Relaxed structures from a DFT study of the etch step (*O)SiF3 + HF(g) + H2O(g) → *OH + H2O(g) + SiF4(g) (HF breaking the last Si-O back bond, with H2O as the proton's relay; once the site has reacted with 1 HF) on amorphous SiO2 with 4.1 F per nm²

They can include metastable forms, forms that only their symmetry keeps from distorting, and reference structures, such as a clean host or a free molecule. Many lattices were held, and may come from another functional. Learned potentials proposed many of the starting structures, and made any amorphous part.

A slab (8 F, 10 H, 55 O and 29 Si atoms), relaxed in r2SCAN+rVV10 with the first 34 atoms held:
102
Lattice="12.0481 0 0 -0.1842 12.0409 0 0 0 25" pbc="T T F"
H 6.495 8.504 6
H 1.397 2.37 6.221
H 5.891 4.253 6.189
H 11.44 11.547 6.235
O 0.269 11.591 6.618
O 0.771 2.226 6.933
O 8.161 3.645 7.092
H 10.633 4.226 7.212
Si 6.606 3.958 7.436
Si 6.571 8.685 7.449
Si 0.771 0.764 7.654
O 7.192 10.182 7.744
H 2.94 4.14 7.884
Si 9.444 3.98 8.027
O 5.941 2.668 8.148
O 7.549 7.546 8.092
O 5.076 8.57 8.086
O 2.237 0.405 8.21
O 6.488 5.182 8.481
O 9.145 0.083 8.704
O 11.695 0.874 8.784
O 9.067 5.368 8.81
O 3.884 10.753 8.875
O 9.703 2.679 8.951
Si 7.654 6.183 8.968
Si 7.948 10.878 9.001
Si 3.326 0.06 9.347
Si 10.2 1.178 9.301
Si 4.285 9.267 9.312
O 8.806 9.659 9.647
O 2.968 8.441 9.835
O 6.863 11.426 10.101
O 5.329 9.28 10.562
O 2.308 11.819 10.685
Si 3.013 4.298 9.334
O 2.984 5.891 9.49
O 4.467 1.167 9.661
Si 5.359 2.517 9.657
O 4.388 3.754 9.989
O 1.815 3.578 10.158
O 7.296 6.43 10.518
Si 2.835 7.032 10.594
O 6.547 2.614 10.768
O 10.362 1.1 10.9
Si 9.183 9.448 11.22
O 1.387 6.806 11.312
O 11.732 3.307 11.546
O 10.665 9.977 11.534
O 4.114 7.047 11.602
O 9.062 3.19 11.744
Si 1.301 3.316 11.674
O 9.015 7.917 11.668
Si 7.124 11.494 11.709
Si 10.473 2.371 11.909
Si 4.995 8.39 11.923
O 7.987 0.872 12.042
Si 7.629 2.444 11.953
Si 7.679 7.036 11.969
Si 1.998 0.277 12.137
O 8.15 10.333 12.095
O 1.927 1.911 12.225
O 0.338 11.748 12.377
O 6.426 7.94 12.509
O 1.7 4.58 12.648
Si 1.184 6.125 12.779
Si 11.405 10.566 12.841
O 5.885 11.392 12.758
O 4.051 9.277 12.893
O 7.917 5.961 13.13
H 8.643 5.328 13.204
O 2.778 11.632 13.25
O 10.78 1.792 13.374
O 7.115 2.832 13.442
O 0.195 9.311 13.433
O 11.738 6.117 13.475
O 1.974 7.191 13.734
O 10.363 11.244 13.903
Si 3.4 10.307 13.956
F 8.921 8.73 14.312
F 9.636 4.104 14.38
Si 1.195 8.477 14.399
Si 5.917 11.443 14.397
Si 10.292 0.712 14.453
O 8.772 1.098 14.84
Si 7.411 1.969 14.783
O 2.318 9.523 14.88
F 7.13 10.593 14.933
O 6.214 0.903 14.957
O 4.56 10.804 14.956
Si 11.462 6.438 15.054
H 9.729 3.925 15.342
O 9.915 6.637 15.439
O 0.235 7.772 15.512
Si 8.866 7.84 15.598
F 11.165 0.867 15.754
F 7.431 7.282 15.844
F -0.068 5.219 15.924
F 7.361 2.959 16.009
O 9.897 3.562 16.77
F 9.251 8.732 16.829
H 10.593 4.099 17.165
H 9.081 3.723 17.255

A slab (8 F, 10 H, 55 O and 29 Si atoms), relaxed in r2SCAN+rVV10 with the first 34 atoms held:
102
Lattice="12.0481 0 0 -0.1842 12.0409 0 0 0 25" pbc="T T F"
H 6.495 8.504 6
H 1.397 2.37 6.221
H 5.891 4.253 6.189
H 11.44 11.547 6.235
O 0.269 11.591 6.618
O 0.771 2.226 6.933
O 8.161 3.645 7.092
H 10.633 4.226 7.212
Si 6.606 3.958 7.436
Si 6.571 8.685 7.449
Si 0.771 0.764 7.654
O 7.192 10.182 7.744
H 2.94 4.14 7.884
Si 9.444 3.98 8.027
O 5.941 2.668 8.148
O 7.549 7.546 8.092
O 5.076 8.57 8.086
O 2.237 0.405 8.21
O 6.488 5.182 8.481
O 9.145 0.083 8.704
O 11.695 0.874 8.784
O 9.067 5.368 8.81
O 3.884 10.753 8.875
O 9.703 2.679 8.951
Si 7.654 6.183 8.968
Si 7.948 10.878 9.001
Si 3.326 0.06 9.347
Si 10.2 1.178 9.301
Si 4.285 9.267 9.312
O 8.806 9.659 9.647
O 2.968 8.441 9.835
O 6.863 11.426 10.101
O 5.329 9.28 10.562
O 2.308 11.819 10.685
Si 3.016 4.297 9.329
O 3.006 5.892 9.462
O 4.471 1.165 9.662
Si 5.358 2.517 9.659
O 4.386 3.751 9.991
O 1.814 3.578 10.148
O 7.29 6.486 10.494
Si 2.836 7.023 10.573
O 6.542 2.622 10.779
O 10.346 1.104 10.905
Si 9.162 9.454 11.233
O 1.378 6.789 11.254
O 11.733 3.293 11.538
O 10.642 9.992 11.544
O 4.107 7.035 11.59
Si 1.306 3.315 11.666
O 8.987 7.941 11.748
Si 7.105 11.503 11.71
O 9.055 3.215 11.764
Si 10.465 2.377 11.902
Si 4.978 8.382 11.92
O 7.983 0.878 12.045
Si 7.619 2.448 11.967
Si 7.649 7.034 11.972
Si 1.991 0.273 12.137
O 8.129 10.341 12.104
O 1.931 1.91 12.22
O 0.313 11.775 12.359
O 6.397 7.915 12.521
O 1.691 4.585 12.628
Si 1.155 6.13 12.727
O 5.851 11.421 12.739
H 8.609 5.195 12.76
Si 11.399 10.582 12.842
O 4.031 9.272 12.881
O 7.905 5.813 12.986
O 11.689 6.147 13.341
O 2.74 11.605 13.259
O 10.71 1.861 13.405
O 0.185 9.336 13.443
O 7.14 2.837 13.468
O 1.944 7.191 13.682
O 10.362 11.276 13.906
Si 3.372 10.278 13.964
Si 1.159 8.446 14.395
Si 5.893 11.437 14.384
Si 10.266 0.731 14.462
Si 7.383 1.953 14.809
O 8.747 1.088 14.866
Si 11.357 6.422 14.935
O 2.298 9.479 14.884
F 7.141 10.614 14.866
O 4.546 10.785 14.944
O 6.177 0.901 14.955
O 9.789 6.683 15.078
F 7.477 7.773 15.114
O 0.18 7.699 15.458
F 11.799 5.091 15.659
F 11.132 0.941 15.764
F 7.391 2.954 16.025
Si 8.597 7.172 16.037
F 7.936 5.964 16.79
F 9.012 8.327 17.003
H 10.442 3.19 17.146
H 8.965 3.641 17.233
O 9.834 3.75 17.641
H 10.252 5.237 17.736
F 10.457 6.184 17.73

A slab (8 F, 10 H, 55 O and 29 Si atoms), relaxed in r2SCAN+rVV10 with the first 34 atoms held:
102
Lattice="12.0481 0 0 -0.1842 12.0409 0 0 0 25" pbc="T T F"
H 6.495 8.504 6
H 1.397 2.37 6.221
H 5.891 4.253 6.189
H 11.44 11.547 6.235
O 0.269 11.591 6.618
O 0.771 2.226 6.933
O 8.161 3.645 7.092
H 10.633 4.226 7.212
Si 6.606 3.958 7.436
Si 6.571 8.685 7.449
Si 0.771 0.764 7.654
O 7.192 10.182 7.744
H 2.94 4.14 7.884
Si 9.444 3.98 8.027
O 5.941 2.668 8.148
O 7.549 7.546 8.092
O 5.076 8.57 8.086
O 2.237 0.405 8.21
O 6.488 5.182 8.481
O 9.145 0.083 8.704
O 11.695 0.874 8.784
O 9.067 5.368 8.81
O 3.884 10.753 8.875
O 9.703 2.679 8.951
Si 7.654 6.183 8.968
Si 7.948 10.878 9.001
Si 3.326 0.06 9.347
Si 10.2 1.178 9.301
Si 4.285 9.267 9.312
O 8.806 9.659 9.647
O 2.968 8.441 9.835
O 6.863 11.426 10.101
O 5.329 9.28 10.562
O 2.308 11.819 10.685
Si 3.016 4.295 9.33
O 2.994 5.889 9.474
O 4.47 1.166 9.663
Si 5.359 2.517 9.659
O 4.389 3.753 9.991
O 1.816 3.564 10.144
O 7.279 6.458 10.501
Si 2.835 7.026 10.58
O 6.547 2.622 10.775
O 10.359 1.108 10.904
Si 9.173 9.45 11.226
O 1.384 6.785 11.282
O 10.652 9.984 11.546
O 11.746 3.3 11.556
O 4.11 7.039 11.593
Si 1.32 3.307 11.667
O 9.004 7.921 11.674
Si 7.116 11.5 11.711
O 9.065 3.217 11.756
Si 10.475 2.379 11.905
Si 4.987 8.383 11.921
O 7.991 0.88 12.04
Si 7.63 2.45 11.959
Si 7.665 7.04 11.961
Si 1.995 0.266 12.139
O 8.138 10.335 12.098
O 1.935 1.901 12.224
O 0.323 11.757 12.375
O 6.409 7.917 12.518
O 1.74 4.571 12.624
H 8.628 5.226 12.824
Si 1.194 6.109 12.753
O 5.871 11.417 12.754
O 4.048 9.271 12.892
Si 11.397 10.571 12.852
O 7.933 5.862 13.023
O 2.757 11.608 13.253
O 10.713 1.86 13.407
O 11.75 6.059 13.425
O 7.153 2.85 13.458
O 0.172 9.318 13.46
O 1.965 7.193 13.698
O 10.354 11.273 13.901
Si 3.385 10.285 13.964
F 8.518 8.473 14.349
Si 1.173 8.449 14.402
Si 5.894 11.459 14.397
Si 10.267 0.727 14.463
Si 7.389 1.965 14.799
O 6.169 0.93 14.947
O 8.745 1.089 14.863
O 2.305 9.492 14.881
F 7.128 10.647 14.927
Si 11.442 6.375 15.01
O 4.546 10.802 14.952
O 9.876 6.536 15.241
O 0.218 7.699 15.485
Si 8.798 7.653 15.671
F 11.14 0.925 15.758
F 11.929 5.115 15.833
F 7.403 2.97 16.015
F 7.442 7.021 16.11
F 9.332 8.722 16.677
H 8.95 3.548 17.126
H 10.49 3.711 17.12
O 9.692 3.925 17.616
H 9.529 5.447 17.827
F 9.445 6.406 17.916

A slab (4 F, 8 H, 54 O and 28 Si atoms), relaxed in r2SCAN+rVV10 with the first 34 atoms held:
94
Lattice="12.0481 0 0 -0.1842 12.0409 0 0 0 25" pbc="T T F"
H 6.495 8.504 6
H 1.397 2.37 6.221
H 5.891 4.253 6.189
H 11.44 11.547 6.235
O 0.269 11.591 6.618
O 0.771 2.226 6.933
O 8.161 3.645 7.092
H 10.633 4.226 7.212
Si 6.606 3.958 7.436
Si 6.571 8.685 7.449
Si 0.771 0.764 7.654
O 7.192 10.182 7.744
H 2.94 4.14 7.884
Si 9.444 3.98 8.027
O 5.941 2.668 8.148
O 7.549 7.546 8.092
O 5.076 8.57 8.086
O 2.237 0.405 8.21
O 6.488 5.182 8.481
O 9.145 0.083 8.704
O 11.695 0.874 8.784
O 9.067 5.368 8.81
O 3.884 10.753 8.875
O 9.703 2.679 8.951
Si 7.654 6.183 8.968
Si 7.948 10.878 9.001
Si 3.326 0.06 9.347
Si 10.2 1.178 9.301
Si 4.285 9.267 9.312
O 8.806 9.659 9.647
O 2.968 8.441 9.835
O 6.863 11.426 10.101
O 5.329 9.28 10.562
O 2.308 11.819 10.685
Si 3.017 4.296 9.329
O 3 5.89 9.473
O 4.47 1.166 9.663
Si 5.363 2.518 9.663
O 4.388 3.753 9.99
O 1.815 3.576 10.148
O 7.279 6.484 10.5
Si 2.845 7.026 10.58
O 6.54 2.627 10.788
O 10.357 1.089 10.903
Si 9.171 9.465 11.226
O 1.394 6.797 11.284
O 11.744 3.277 11.546
O 10.657 10 11.507
O 4.119 7.039 11.595
O 9.065 3.189 11.741
Si 1.312 3.306 11.666
O 8.998 7.954 11.746
Si 7.11 11.506 11.709
Si 10.466 2.366 11.902
Si 4.986 8.391 11.922
O 7.971 0.881 12.049
Si 7.629 2.461 11.973
Si 7.664 7.042 11.963
Si 1.997 0.28 12.134
O 8.146 10.354 12.103
O 1.957 1.913 12.224
O 0.314 11.796 12.349
O 6.414 7.948 12.523
O 1.707 4.574 12.633
Si 1.169 6.111 12.741
O 5.857 11.39 12.741
Si 11.407 10.591 12.805
O 7.954 5.813 12.946
O 4.021 9.262 12.887
O 2.737 11.604 13.26
O 10.72 1.843 13.404
O 11.697 6.092 13.354
O 0.218 9.342 13.372
O 7.149 2.823 13.48
H 8.539 5.981 13.702
O 1.923 7.171 13.729
O 10.363 11.251 13.877
Si 3.365 10.278 13.962
Si 1.144 8.464 14.372
Si 5.896 11.414 14.381
Si 10.279 0.707 14.454
Si 7.404 1.933 14.815
O 8.758 1.047 14.864
Si 11.313 6.461 14.897
O 9.707 6.686 14.931
O 2.285 9.482 14.886
F 7.112 10.541 14.876
O 4.539 10.777 14.946
O 6.202 0.867 14.959
O 0.095 7.769 15.416
F 11.166 0.855 15.745
F 11.689 5.252 15.835
H 9.296 6.962 15.755
F 7.388 2.92 16.034
